Calculated properties

r2SCAN0 run on Ba3Hf2O7 (space group I4/mmm) finished: volume per atom = 15.7 Å³ per atom
r2SCAN+D4 run on Y2GeBr2 (space group R-3m) finished: volume per atom = 29.1 Å³ per atom
DFT (r2SCAN) run on ScTcAl (space group Imma) finished: volume per atom = 17.0 Å³ per atom
r2SCAN+rVV10 run on Cu2In2TeS3 (space group C2) finished: volume per atom = 22.9 Å³ per atom
DFT (r2SCAN) run on trivanadium heptoxide (space group I4/mmm) finished: volume per atom = 11.6 Å³ per atom
r2SCAN+rVV10 run on antiperovskite Y3SnC finished: volume per atom = 23.1 Å³ per atom
PBE0 run on Ca3Zr2O7 (space group Cmcm) finished: volume per atom = 13.6 Å³ per atom
r2SCAN+rVV10 run on Th4SiBi3 (space group P2/c) finished: volume per atom = 32.2 Å³ per atom
DFT (r2SCAN) run on SrPd4Ag8 (space group I4/mmm) finished: volume per atom = 18.3 Å³ per atom
DFT (r2SCAN) run on Mg2ZnO3 (space group Immm) finished: volume per atom = 9.4 Å³ per atom
DFT (r2SCAN) run on Pd4ZnAl3 (space group R-3m) finished: volume per atom = 14.1 Å³ per atom
r2SCAN+rVV10 run on Na2MnSnS4 (space group C2) finished: volume per atom = 22.8 Å³ per atom